Simulation summary

r2SCAN+rVV10 on rescaled r2SCAN geometries run on TiSi2 (Cmcm), interstitial O, most stable site, O next to 2 Si and 2 Ti, O taken from O2 gas (remark: not checked against measurements) finished: solution energy (without zero-point energy) = -0.76 eV, solution energy (with zero-point energy from r2SCAN) = -0.71 eV
PBEsol on rescaled r2SCAN geometries run on cubic purple plague (Fm3̄m, no. 225), O at a vacancy trap on the Au sublattice, O next to 3 Al, including the vacancy's formation, O taken from H2O with release of H2, removed Au referred to the pure element (remark: not checked against measurements) finished: solution energy (without zero-point energy) = 1.91 eV, solution energy (with zero-point energy from r2SCAN) = 1.69 eV
PBEsol on r2SCAN geometries run on an extra Sr atom in amorphous SiO2, charge 0, mean over cells' lowest sites (remark: not checked against measurements; a learned potential made the glass) finished: solution energy (against bulk Sr) = -0.64 eV, solution energy (against a free Sr atom) = -2.46 eV
r2SCAN run on trigonal divanadium nitride (P3̄1m, no. 162), interstitial Ru (Ruᵢ) (remark: not checked against measurements) finished: solution energy (against bulk Ru) = 4.83 eV
optB86b-vdW on r2SCAN geometries run on Mo2C (Pbcn), interstitial Al (remark: not checked against measurements) finished: solution energy (against bulk Al) = 4.35 eV
optB86b-vdW on r2SCAN geometries run on cubic cobalt disilicide (Fm3̄m, no. 225), interstitial Al (Alᵢ) (remark: not checked against measurements) finished: solution energy (against bulk Al) = 1.12 eV
r2SCAN+rVV10 run on densified glassy SiO₂, one NO molecule, at one cell's lowest site, centred 2.85 Å from the nearest atom of the undisturbed glass, closest contact N to O 2.70 Å (remark: not checked against measurements; the glass is a bond-switching model; the search can miss sites where the gas takes an electron or reacts) finished: solution energy (from the free gas, negative if bound) = -0.31 eV, zero-point correction to the solution energy = 0.03 eV
optB86b-vdW on r2SCAN geometries run on hexagonal pentatitanium trisilicide (P6₃/mcm, no. 193), Ru-on-Ti substitution (RuTi), the lowest of the inequivalent sites, rich limits set by the pure elements or spontaneous vacancies, ignoring other compounds (remark: not checked against measurements) finished: solution energy (Ti-rich, Ru from bulk Ru) = 0.04 eV, solution energy (Si-rich, Ru from bulk Ru) = -1.20 eV
rev-vdW-DF2 on r2SCAN+rVV10 geometries run on OSG network (SiCOH) of composition Si₃₀C₁₀O₅₅H₃₀ with a third as many CH3 groups as silicon atoms, one NH3 molecule, at one cell's lowest site, centred 2.63 Å from the nearest atom of the undisturbed glass, closest contact H to O 2.51 Å (remark: not checked against measurements; the glass is a bond-switching model) finished: solution energy (from the free gas, negative if bound) = -0.41 eV
optB86b-vdW on r2SCAN geometries run on NiAl (Pm-3m), Hf on Al's site (remark: not checked against measurements) finished: solution energy (against bulk Hf and bulk Al) = 0.77 eV
r2SCAN run on hexagonal tantalum disilicide (P6₂22, no. 180), Mg-on-Si substitution (MgSi), rich limits set by the pure elements or spontaneous vacancies, ignoring other compounds (remark: not checked against measurements) finished: solution energy (Ta-rich, Mg from bulk Mg) = 0.56 eV, solution energy (Si-rich, Mg from bulk Mg) = 1.25 eV
PBEsol on r2SCAN geometries run on hexagonal osmium (P6₃/mmc, no. 194), substitutional Ru dopant (RuOs) (remark: not checked against measurements) finished: solution energy (against bulk Ru) = -0.04 eV
DD-PBE0 on r2SCAN geometries run on Li atom dissolved interstitially in amorphous Si₂N₂O, charge +1, Fermi level at mid-gap, mean over cells' lowest sites (remark: not checked against measurements; a learned potential made the glass; the guest binds to a flaw of the glass in some cells) finished: solution energy (against a free Li atom) = -3.21 eV
r2SCAN on r2SCAN+rVV10 geometries run on organosilicate glass (SiCOH) with two methyl groups to three Si (modelled as Si27C18O45H54), one NO molecule, at one cell's lowest site, centred 2.71 Å from the nearest atom of the undisturbed glass, closest contact O to H 2.61 Å (remark: not checked against measurements; the glass is a bond-switching model; the search can miss sites where the gas takes an electron or reacts) finished: solution energy (from the free gas, negative if bound) = -0.09 eV
rev-vdW-DF2 on r2SCAN+rVV10 geometries run on amorphous Si₄₀O₄₀N₁₈C₁₀H₁₄ cell representing SiOCN with 11 at.% H, one HCl molecule, at one cell's lowest site, centred 2.7 Å from the nearest atom of the undisturbed glass, closest contact H to O 1.74 Å (remark: not checked against measurements; the glass is a bond-switching model; for the intact gas, which may also react with the glass) finished: solution energy (from the free gas, negative if bound) = -0.58 eV
r2SCAN run on Rh atom dissolved interstitially in amorphous Hf₄₁Si₁₁N₄₈, relaxed from the largest voids, mean over sites (remark: not checked against measurements; a learned potential made the glass) finished: solution energy (against bulk Rh) = -0.72 eV
r2SCAN+rVV10 on r2SCAN geometries run on Cu atom dissolved interstitially in amorphous SiO₂, charge -1, Fermi level at mid-gap, mean over cells' lowest sites (remark: not checked against measurements; a learned potential made the glass) finished: solution energy (against bulk Cu) = 4.29 eV, solution energy (against a free Cu atom) = 0.15 eV
PBE0-D3(BJ) on r2SCAN+rVV10 geometries run on amorphous Nb2O5, one Ar atom, at one cell's lowest site, centred 2.73 Å from the nearest atom of the undisturbed glass, closest contact Ar to O 2.88 Å (remark: not checked against measurements; a learned potential made the glass) finished: solution energy (from the free gas, negative if bound) = 0.13 eV
HSE06 on r2SCAN geometries run on excess Mg atom dissolved in methylated organosilicate (SiCOH), one –CH3 per Si, charge 0, mean over cells' lowest sites (remark: not checked against measurements; the glass is a bond-switching model) finished: solution energy (against a free Mg atom) = -0.32 eV
r2SCAN+rVV10 run on borophosphosilicate glass with three B and two P to 14 Si (modelled as Si28B6P4O75), one Ne atom, at one cell's lowest site, centred 2.86 Å from the nearest atom of the undisturbed glass, closest contact Ne to O 2.88 Å (remark: not checked against measurements; the glass is a bond-switching model) finished: solution energy (from the free gas, negative if bound) = -0.16 eV, zero-point correction to the solution energy = 0.01 eV
r2SCAN run on excess Ga atom dissolved in fluorosilicate glass (SiOF) at 7% F, charge +3, Fermi level at mid-gap, mean over cells' lowest sites (remark: not checked against measurements; the glass is a bond-switching model) finished: solution energy (against bulk Ga) = 7.64 eV, solution energy (against a free Ga atom) = 4.80 eV
r2SCAN on r2SCAN+rVV10 geometries run on FSG (SiOF) with 7 at.% F (modeled as Si₃₆F₈O₆₈), one Xe atom, at one cell's lowest site, centred 3.3 Å from the nearest atom of the undisturbed glass, closest contact Xe to F 3.36 Å (remark: not checked against measurements; the glass is a bond-switching model) finished: solution energy (from the free gas, negative if bound) = -0.02 eV
RPBE on r2SCAN geometries run on TiC (Fm-3m), interstitial Ni (remark: not checked against measurements) finished: solution energy (against bulk Ni) = 4.90 eV
rev-vdW-DF2 on r2SCAN+rVV10 geometries run on a-C:H with 36 at.% H (modeled as C₉₆H₅₄), one HCl molecule, at one cell's lowest site, centred 2.36 Å from the nearest atom of the undisturbed glass, closest contact H to H 2.07 Å (remark: not checked against measurements; the glass is a bond-switching model; for the intact gas, which may also react with the glass) finished: solution energy (from the free gas, negative if bound) = 0.24 eV
r2SCAN run on Al (Fm-3m), interstitial O, most stable site, O next to 4 Al, O taken from O2 gas (remark: this method missed its lab check on heats of solution) finished: solution energy (without zero-point energy) = -3.55 eV, solution energy (with zero-point energy) = -3.52 eV
r2SCAN run on MoP (P-6m2), Al on Mo's site, rich limits set by the pure elements or spontaneous vacancies, ignoring other compounds (remark: not checked against measurements) finished: solution energy (Mo-rich, Al from bulk Al) = 2.33 eV, solution energy (P-rich, Al from bulk Al) = 0.92 eV
PBEsol on r2SCAN geometries run on extra Mo atom in phosphosilicate glass with one P to eight Si, charge +1, Fermi level at mid-gap, mean over cells' lowest sites (remark: not checked against measurements; the glass is a bond-switching model; this method may prefer other sites) finished: solution energy (against bulk Mo) = 4.23 eV, solution energy (against a free Mo atom) = -2.89 eV
RPBE on r2SCAN geometries run on Ru atom dissolved interstitially in amorphous W₃₉Si₂₃N₃₈, relaxed from the largest voids, mean over sites (remark: not checked against measurements; a learned potential made the glass; the glass settled further at some sites) finished: solution energy (against bulk Ru) = 0.45 eV
r2SCAN+rVV10 run on TiO₂ in the amorphous state, one H2 molecule, at one cell's lowest site, centred 2.33 Å from the nearest atom of the undisturbed glass, closest contact H to O 2.35 Å (remark: not checked against measurements; a learned potential made the glass) finished: solution energy (from the free gas, negative if bound) = 0.18 eV, zero-point correction to the solution energy = 0.12 eV
r2SCAN+rVV10 run on sp²-hybridized amorphous BN, one HCl molecule, at one cell's lowest site, centred 3.07 Å from the nearest atom of the undisturbed glass, closest contact H to N 1.77 Å (remark: not checked against measurements; the glass is a bond-switching model; for the intact gas, which may also react with the glass) finished: solution energy (from the free gas, negative if bound) = -0.62 eV, zero-point correction to the solution energy = 0.05 eV
RPBE on r2SCAN geometries run on WN (tungsten mononitride) (Pm-3m), nitrogen-site gold, rich limits set by the pure elements or spontaneous vacancies, ignoring other compounds (remark: not checked against measurements) finished: solution energy (W-rich, Au from bulk Au) = 4.42 eV, solution energy (N-rich, Au from bulk Au) = 4.89 eV
r2SCAN+rVV10 on r2SCAN geometries run on an extra Ni atom in amorphous Al2O3, charge 0, mean over cells' lowest sites (remark: not checked against measurements; a learned potential made the glass) finished: solution energy (against bulk Ni) = 2.38 eV, solution energy (against a free Ni atom) = -2.47 eV